| compound | symmetry | system | method | remark | result |
|---|---|---|---|---|---|
| LaYRu4Si4 | P4mm, tetragonal | - | r²SCAN | - | net magnetic moment 0.0 μB/atom |
| Li5GaGe2O8 | P2_1, monoclinic | - | r²SCAN | - | net magnetic moment 0.0 μB/atom |
| Ti3NbC4 | I4/mmm | - | r²SCAN | - | density 5.64 g/cm³; energy above competing phases -1 meV/atom; states at Fermi level 0.23 per eV per atom |
| Li3Cu4O8 | P-1, triclinic | - | r²SCAN | - | theoretical band gap 0.0 eV |
| PaPt8 | I4/mmm, tetragonal | - | r²SCAN | - | density 20.08 g/cm³; energy above competing phases -16 meV/atom; cohesive energy 6.31 eV/atom; states at Fermi level 0.77 per eV per atom |
| La2Mg2Zn2HfWO12 | P2/c | - | r²SCAN | - | bulk modulus 159 GPa |
| ZnAlPS | Pca2_1, orthorhombic | substitutional beryllium on the aluminum site | derived from HSE06, and from the study of a defect (r²SCAN, against HSE06's band edges) | - | distance of the dopant's acceptor level from the nearer band edge 0.34 eV |
| MnC4O5N | C2/c | - | r²SCAN+rVV10 | - | lattice energy 67.3 kJ/mol |
| Er3Rh2Ge2Si | Cmcm, orthorhombic | - | r²SCAN | - | shear modulus 57 GPa; Young's modulus 147 GPa |
| CoCu12 | Im-3, cubic | - | GGA-PBEsol | - | density 9.03 g/cm³; energy above competing phases 151 meV/atom; states at Fermi level 0.48 per eV per atom |
| Mg7Hg7ZnMoSe8S8 | Pm, monoclinic | - | HSE | - | theoretical band gap 0.0 eV |
| HgZn15Ga2Al2S16Cl12 | P-4, tetragonal | - | r²SCAN+rVV10 | - | volume 22 Å³/atom |
| ordered Ga0.5Al1.5O3 | Ia-3, cubic | - | HSE | - | formation energy -2.8 eV/atom |
| Zr3C2Te | P6_3/mmc, hexagonal | - | r²SCAN | - | bulk modulus 164 GPa |
| Sr7Ir4O15 | R32, rhombohedral | - | r²SCAN | - | net magnetic moment 0.0 μB/atom |
| MgZnGaSbN4 (001) | Pc, monoclinic | - | r²SCAN | may be polar | surface energy 1.4 J/m2 |
| KDyTe2 | R-3m, rhombohedral | - | r²SCAN+rVV10 | - | density 5.46 g/cm³; energy above competing phases -158 meV/atom |
| Ca2NiOs3 | P63/mmc | - | r²SCAN | - | net magnetic moment 0.0 μB/atom |
| Zn2GaPN4 | Pm | - | r²SCAN | - | volume 11 Å³/atom |
| Ir2TaAl | I4/mmm, tetragonal | - | LDA | - | net magnetic moment 0.0 μB/atom |
| SrAgCuSiTe4 | I-4, tetragonal | - | HSE06+D3 | - | formation energy -0.6 eV/atom |
| Ba2CaH6 | Fm-3m, cubic | - | DD-r²SCANH with spin-orbit coupling | - | excess of the least direct gap over the band gap by DD-r2SCANH 0.09 eV |
| Li2V4O11 (100) | C2/m, monoclinic | - | r²SCAN+U+rVV10 | perhaps lowered by a distortion | surface energy 0.7 J/m2 |
| BiAlSiO5 | P2_1/c, monoclinic | substitutional magnesium on the aluminum site | the study of a defect (r²SCAN, against HSE06's band edges, with one trapped carrier's self-interaction removed) | - | defect's formation energy in mid-gap, under the growth that favours it -0.12 eV |